crystal	system	functional	remark	Bader charge on the adsorbate (net) [e]	ΔΦ (after minus before adsorption) [eV]	maximum harmonic vibrational wavenumber of the adsorbate [cm^-1]
SiH3Cl* on Si-terminated NbSi2(10-12) precovered with 13.7 Si*/nm²	lateral cell area: 1.53 nm²	rev-vdW-DF2	the layer has a lower arrangement that the search missed	-0.04	-0.15	2194
N2H4* on dmpd-precovered Ru(0001) (1.3 dmpd/nm²)	1.59 nm² cell, dmpd: 2,4-dimethylpentadienyl	rev-vdW-DF2	-	0.12	-0.55	3337
H adatom on the Ir(211) surface with an initial O areal density of 9.1 nm⁻²	lateral cell area: 1.09 nm²	rev-vdW-DF2	the layer rearranges into a lower form than its reference; the search may have missed a lower arrangement of the layer	-0.07	-0.02	1524